DFT results

We ran r2SCAN on a neutral N vacancy (VN) in Ca₄N₂S (#63) (under nitrogen-rich conditions) and found that its formation energy is 2.82 eV.

We ran an optimally tuned hybrid with spin-orbit coupling on La2Sn2O7 (Fd-3m) and found that its calculated band gap is 5.03 eV. Measurements on it find a band gap of 4.3 eV (pyrochlore).

We ran r2SCAN on a neutral O vacancy (VO) in double perovskite IrCaBa₂O₆ (under oxygen-rich conditions) and found that its formation energy is 3.26 eV.

When He in an interstitial position (Heᵢ) in RuNiS₄ (#14) is calculated with r2SCAN, the binding energy of one added He atom is -2.27 eV, the volume that one added He atom takes up is 7.3 Å³ and the change of the cell's net moment with one He atom added is 0.00 μB.